Lu3AlO6 (R3, No. 146), at 9 GPa / r²SCAN / effective mass of electrons: 0.46 mₑ
NaBiPb2O6 (C2/m, No. 12) / GGA-PBEsol / effective mass of electrons: 0.54 mₑ
CdHgZn2S4 (Ama2) / r²SCAN / effective mass of electrons: 0.14 mₑ
C18H10Cl2O2S2 (P-1, No. 2), at 1 GPa / vdW-DF-cx (remark: doubtful) / effective mass of electrons: 5.41 mₑ
PNi2GaO6 (R3, No. 146) / GGA-PBEsol (remark: doubtful) / effective mass of electrons: 3.01 mₑ
Mg5HgS4Se2 (P3m1), -4.5% biaxial strain in the (11-20) plane / LAK / effective mass of electrons: 0.28 mₑ
Li3AgSc4Se8 (P-3m1, No. 164) / DFT-LDA / effective mass of electrons: 0.39 mₑ
Ti3Si4C7 (R3m, No. 160) / GGA-PBEsol (remark: doubtful) / effective mass of electrons: 0.77 mₑ
RbMg4Sb3 (P4/mmm), -1% uniaxial strain along [001] / r²SCAN / effective mass of electrons: 0.37 mₑ
CaSnCl4 (C2/m, No. 12), on the lattice of CaSnBr4 / r2SCAN+rVV10 / effective mass of electrons: 1.02 mₑ
Na2ZnSiTe4 (I-4), at 2 GPa / GGA-PBEsol / effective mass of electrons: 1.31 mₑ
LiSeAsS (Cm), +1% biaxial strain in the (100) plane / GGA-PBEsol / effective mass of electrons: 0.10 mₑ